Computed values

r2SCAN on r2SCAN+rVV10 geometries gives a Co atom (bonded to 7 C, and to Ga of the surface) of intact adsorbed CoCp(CO)2 on bare (110) face of GaAs (θ = 0.74 nm⁻²) (remark: less sure, as electrons probably drifted into a level that the hole pulls down) a Bader charge of Co (with the core hole, counting its charge) of 0.44 e and an adsorbate's gain of Bader electrons with the core hole (which overstates the charge transfer) of 0.44. r2SCAN on r2SCAN+rVV10 geometries gives a surface Co atom (bonded to 9 Co, and to N of the adsorbate; 0.2 Å above the adsorbate-free surface's top heavy atom; one of 2 alike) beside intact adsorbed benzotriazole on clean Co(0001) (θ = 1.19 nm⁻²) a Bader charge of Co (ground state) of 0.15 e, a Bader charge of Co (with the core hole, counting its charge) of 0.03 e, a local spin moment of Co (ground state) of 1.85 μB and a local spin moment of Co (with the core hole) of 0.53 μB. r2SCAN meta-GGA gives an interstitial Co atom in amorphous SiOC with 9% C and no H (charge state 0, averaged over cells) (remark: the glass is a bond-switching model) a Bader charge of Co (at the start of migration) of 0.73 e, a net spin moment (at the start of migration) of 2.3 μB, a distance from Co to its nearest atom (at the start of migration) of 1.97 Å and a strain energy of the glass (at the start of migration) of 3.36 eV. r2SCAN meta-GGA predicts that a single Co interstitial in amorphous SiO2 containing one OH group for every six Si atoms (charge state +1, averaged over cells) (remark: the glass is a bond-switching model) has a Bader charge of Co (at the start of migration) of 0.82 e, a net spin moment (at the start of migration) of 2 μB, a distance from Co to its nearest atom (at the start of migration) of 2.02 Å and a strain energy of the glass (at the start of migration) of 0.55 eV.